1. interstitial H near the interface of HfO2/SiO2 on Si(001), 1.6 Å into the amorphous SiO2 from interface 1, the upper (001) face of Si against SiO2, bonded to 1 Si at charge +1, bonded to 1 Si at charge -1: r2SCAN (remark: one site in one model; shallow levels aren't counted; probably a metastable form) thermodynamically stable charge state with the Fermi level at the Si valence band maximum 1 e, stable charge state at the Si CBM -1 e
2. interstitial H near the interface of SiO2 on Si(001) under 1.5% biaxial tension, 8.2 Å into the Si from interface 1, bonded to 2 Si at charge +1, bonded to 1 Si at charge -1: HSE06 (remark: one site in one model; shallow levels aren't counted) thermodynamically stable charge state with the Fermi level at the Si valence band maximum 1 e, stable charge state at the Si CBM -1 e